Formula & Symmetry & Functional & Bulk over shear modulus & Longitudinal sound speed [km/s] & Transverse sound speed [km/s] & Mean sound speed [km/s] & Debye temperature [K] & Minimum lattice thermal conductivity [W/(m K)] \\
\hline
triclinic C14H28MnN6O4S2 & P-1 & r2SCAN+rVV10 & 2.17 & 3.97 & 2.12 & 2.37 & 334 & 1.0 \\